Simulation summary

- Dy2PbN (P63/mmc, no. 194): r2SCAN meta-GGA cell volume per atom 21.1 Å³/atom